Computed values

Q: What does GGA-PBEsol give for neutral Ca on the Pt site in PtMg2Ca (#62) (cell size N_atoms = 32)?
A: The N(E) within ~0.4 eV of E_F is 0.512 states/eV per atom.

Q: What does HISS give for WNb4HfC4 (#2)?
A: The N(E) within ~0.4 eV of E_F is 0.312 states/eV per atom.

Task: estimate the vdW-DF-C09 result for a Cu atom occupying an In lattice site in rocksalt indium monotelluride (1 of 16 replaced).
Answer: N(E) within ~0.4 eV of E_F 0.409 states/eV per atom

Q: What does GGA-PBEsol give for a neutral Co vacancy in NiCo8B2Si4 (#121) (cell size N_atoms = 30)?
A: The N(E) within ~0.4 eV of E_F is 0.821 states/eV per atom.

Task: estimate the DFT-LDA result for a Mg atom occupying a Ti lattice site in Cu2Ti (#191) (1 of 9 replaced).
Answer: N(E) within ~0.4 eV of E_F 0.693 states/eV per atom

Q: What does GGA-PBEsol give for Cu3Ir2Mo3 (#155)?
A: The N(E) within ~0.4 eV of E_F is 0.674 states/eV per atom.

Q: What does GGA-PBEsol give for the neutral Y self-interstitial in In2NiY6 (#189) (cell size N_atoms = 27)?
A: The N(E) within ~0.4 eV of E_F is 1.178 states/eV per atom.

Q: What does rMS-RPBEl give for A15 Nb3Te?
A: The N(E) within ~0.4 eV of E_F is 0.530 states/eV per atom.